Simulation summary

Crystal & Symmetry & Case & lab value & Functional & Remark & Result \\
\hline
Ca3IrSn3(001) & C2/m & t_film = 14.3 Å & - & PET-MAD-S 1.6 (machine-learned potential) & - & surface energy per unit area 0.74 J m-2 \\
MgPb6S7 & P-1 & P substituting for S (site 4 of 4), 1 in 14 & - & PET-OMAD-S (machine-learned potential) & - & substitutional energy 1.74 eV \\
CuGe2As3 & Cc & silicon at the germanium position (site 1 of 2), 1 out of 12 & - & r²SCAN+D3(BJ)-ATM & - & substitutional energy -0.10 eV \\
Yb2InGe2 & P4/mbm & silver at the indium position, 1 out of 6 & - & DFT (r2SCAN) & - & lattice parameter along the a axis 7.258 Å; length of lattice vector c 4.270 Å; average of the 4 shortest interatomic distances from the doping site 2.819 Å; volume change per atom -0.565 % \\
Pt3Pd2Cu & P-3m1 & - & - & EAM (force field) & - & c44 52.90 GPa; Poisson's ratio from the Hill-averaged bulk and shear moduli 0.382; longitudinal wave velocity of the polycrystalline aggregate 4.383 km/s; transverse elastic wave velocity in the polycrystal 1.917 km/s; elastic Debye temperature θD 266.4 K \\
BaSn2Te3(11-20) & P-3m1 & t_film = 9.2 Å & - & DFT (PBEsol) & - & EA 2.95 eV \\
Zn3SeTe2 & Cc & - & - & Stillinger-Weber (force field) & - & cell volume per atom 26.4 Å³/atom \\
eulytite (Bi4Si3O12) & - & rhenium at the bismuth position, 1 out of 8 & - & DFT (r2SCAN) & doubtful: the result may have an error that comes from the set-up or the analysis & largest local spin magnetic moment μ_spin 1.203 μB \\
Mg4In3Ga2 & C2/m & neutral In-on-Mg antisite (next to 1 Ga, 7 In and 4 Mg), 36-atom cell & - & DFT (r2SCAN) & - & DOS within ~0.4 eV of EF 0.356 states/eV per atom \\
Hf4ZrTiN6 & P3 & neutral nitrogen self-interstitial, pure-element reservoirs, 36-atom supercell & - & DFT (PBEsol) & - & formation energy E_f 2.77 eV \\
IrPt & P4/nmm & - & - & r²SCAN+SOC & doubtful: the average over energy may be far from the value at the Fermi level itself, and can even change the other way & DOS within ~0.4 eV of EF 1.085 states/eV per atom \\
La2Pd2Sn & - & (100) film, approximately 12 Å thick, indexed in the ordered unit cell, with Lu on the outermost La sites & - & hybrid DFT (HSE06) & - & work function φ 3.30 eV \\
PdTe & R-3m & neutral Te vacancy, 28-atom cell & - & rVV10 & - & DOS within ~0.4 eV of EF 0.586 states/eV per atom \\
LaIrIn2(010) & Cmcm & t_film = 15.3 Å & - & DFT (r2SCAN) & - & DOS within ~0.2 eV of EF 0.511 states/eV per atom \\
Cs2BiF6 & P-3m1 & - & - & r²SCAN+SOC & - & calculated bandgap energy 0.00 eV \\
Y2Pt4InGa(10-10) & P-3m1 & t_film = 11.5 Å & - & PET-OMAD-S (machine-learned potential) & - & surface energy per unit area 1.73 J m-2 \\
Ge3Si6C & Imm2 & neutral antisite silicon on the germanium sublattice (site 1 of 3), 50-atom host supercell & - & DFT (PBEsol) & - & DOS within ~0.4 eV of EF 0.096 states/eV per atom \\
TaS2 & P42/mnm & - & - & DFT (PBEsol) & - & DOS within ~0.4 eV of EF 0.481 states/eV per atom \\
ZnSbI & C2/c & silver at the zinc position, 1 out of 10 & - & PET-MAD-S 1.6+D3(BJ) (machine-learned potential) & - & substitutional energy 0.75 eV \\
Sn4S3SeTe4 & Cm & neutral Se vacancy, 48-atom cell, from the pure elements & - & hybrid DFT (HSE06) & doubtful: it includes the strain energy of another functional's geometry & formation energy E_f 0.82 eV \\
Rb2KCu3P2 & R-3m & - & - & DFT (r2SCAN) & - & K0 27 GPa \\
HfTaAg & P4/nmm & - & - & optB88-vdW & - & DOS within ~0.4 eV of EF 0.811 states/eV per atom \\
BaIr & P63/mmc & - & - & DFT (r2SCAN) & doubtful & DOS within ~0.4 eV of EF 0.553 states/eV per atom \\
CaYSn2 & P4/mmm & Ge substituting for Sn, 1 in 16 & - & PET-OMat-S (machine-learned potential) & - & substitutional energy 0.25 eV \\
rock-salt YN & - & strontium at the yttrium position, 3.7% Sr doping & undoped YN (Fm-3m): band gap = 1.5 eV & DFT (r2SCAN) & - & calculated maximum bandgap in the neighbourhood of the Fermi energy 0.664 eV; calculated energy separation between the highest filled and lowest empty states 0.000 eV \\
La3NbO7 & C2221 & Sn substituting for Nb, 1 in 4 & - & DFT (r2SCAN) & - & total magnetic moment per cell 0.991 μB; largest local spin magnetic moment μ_spin 0.142 μB \\
MgCd2SeTe2 & Imm2 & Hg substituting for Cd (next to 2 Se and 2 Te), 1 in 10 & - & r²SCAN+D3(BJ)+SOC & doubtful: it includes the strain energy of another functional's geometry & substitutional energy 0.81 eV \\
Mg2NiAg(110) & P4/mmm & t_film = 15.2 Å & - & DFT (PBEsol) & - & DOS within ~0.2 eV of EF 0.495 states/eV per atom \\
Ca3NTe & R-3m & selenium at the tellurium position, 1 out of 7 & - & DFT (PBEsol) & - & substitutional energy -0.09 eV \\
Rb2N3I & P4/mbm & tellurium at the iodine position, 1 out of 8 & - & hybrid DFT (HSE06) & doubtful & largest local spin magnetic moment μ_spin 0.788 μB \\
Hg3ZrSe2Br6(001) & P21/c & t_film = 20.3 Å & - & MACE-MPA-0 (machine-learned potential) & - & surface energy per unit area 0.17 J m-2 \\
CsAgSe4(010) & P212121 & t_film = 8.9 Å & - & DFT (r2SCAN) & doubtful: the cell's symmetry or starting geometry may have kept it from a lower structure & E_vac − E_VBM 4.36 eV \\